Calculations on the vacancy–fluorine complex (V<sub>O</sub>–F<sub>O</sub>) in zircon-type ZrSiO<sub>4</sub> (charge 0, spin 1/2, about Cs symmetry, nucleus: F with 2 Zr at 2.09 to 2.28 Å and 1 Si at 2.33 Å, part of the defect, 2.33 Å from the atom with the most spin) with r²SCAN on HSE06 geometries (remark: this charge is never the stable one; in a test radical the isotropic part was over 25% off the all-electron value) yield an isotropic ¹⁹F hyperfine coupling constant of 404 MHz and an anisotropic ¹⁹F hyperfine constant b (A∥ = a + 2b) of 46.6 MHz.